Calculated properties

Pd2GaTe in Pmmn / r²SCAN / principal plasma energy ratio ħω_p,mid/ħω_p,max 0.93 / integrated solar absorptance A_sol of an optically flat surface 39 % / daylight transmittance at a film thickness of 10 nm 31 % / −ε′/ε″ (633 nm) 0.36 / spectral reflectance at 633 nm 56 % / difference in %R between polarizations (λ = 633 nm) 14 points
In2Ta3S6 in R32 / r²SCAN / principal plasma energy ratio ħω_p,mid/ħω_p,max 1 / integrated solar absorptance A_sol of an optically flat surface 66 % / daylight transmittance at a film thickness of 200 nm 1 % / −ε′/ε″ (555 nm) 0.00 / spectral reflectance at 555 nm 29 % / difference in %R between polarizations (λ = 555 nm) 6 points